## SeTe5Zr3 (#156)
HSE06+D3(BJ) results
average volume per atom: 27.1 Å³/atom